Calculated properties

Q: What does GGA-PBEsol give for Si₃Ge₂C₃ [C2]?
A: The bulk modulus K is 158 GPa.

Task: estimate the EAM (force field) result for Fe₃PtNi₂ [Cmmm].
Answer: bulk modulus K 159 GPa

Task: estimate the PET-OMat-S (machine-learned potential) result for CsRbK₂Na₄Se₄ [I4mm].
Answer: bulk modulus K 19 GPa

Task: estimate the EAM (force field) result for Pd₃Au₃Ag [P6₃/m].
Answer: bulk modulus K 168 GPa